DFT results

According to LDA on r2SCAN+rVV10 geometries, tetragonal-phase (P4mm) PbTiO₃(001) with RuO₂-terminated SrRuO₃(001) top and bottom contacts shorted together (17 cation planes thick, ending in PbO, cubic perovskite SrRuO3 strained to fit the film, abrupt single-domain model, with Ba in place of all the outermost cations at its top interface, polarized toward the top interface) (remark: not checked against measurements; carriers spilled into the film in r2SCAN+rVV10, so barriers and fields reflect a pinned band edge, not the interface) has a through-thickness electric field in the film (positive along P, negative against it) of -3.5 MV/cm. According to PBE0-D3(BJ)/SMD//B3LYP-D4, the aqueous cleavage of the Si-H bond of Si(SiH3)(PH2)(OH)-H (a cluster model of silicon with phosphorus) by HF2⁻ (3 further explicit waters, etchant at 1 mol/L, associative path) (remark: this method missed its lab check) has a free energy of the pre-reaction complex with respect to the isolated reactants at 25 °C of 20.0 kJ/mol, a ΔG‡(TS1) vs. separated reactants (Si–F formation, 25 °C) of 56.3 kJ/mol, a G_rel of the intermediate (adduct, 25 °C, separated reactants as reference) of 40.9 kJ/mol, a G(TS2) − G(separated reactants) for the Si–H bond-breaking and H-transfer step at 25 °C of 53.8 kJ/mol and a G(product complex) − G(separated reactants) at 25 °C of -62.6 kJ/mol. According to HSE06 on r2SCAN+rVV10 geometries, an antipolar Pbca Hf₀.₅Zr₀.₅O₂ (210) slab in vacuum (3 cation layers) (indexed on a 10.0 × 5.2 × 5.1 Å cell, Hf and Zr in alternate planes, bare) (remark: not checked against measurements; it may have no barrier to the lower form; only metastable; the k-mesh can miss a band edge) has an E_vac − E_CBM(bulk) averaged over both faces of 1.13 eV. According to r2SCAN meta-GGA, W at the symmetric tilt GB in hcp Ru with boundary plane (10-11) and tilt axis [1-210] (1.52 solute atoms per nm²) (remark: this method missed its lab check) has a solute segregation energy from its most stable site in bulk Ru to the most favourable segregation site (negative for exothermic segregation) of -0.21 eV.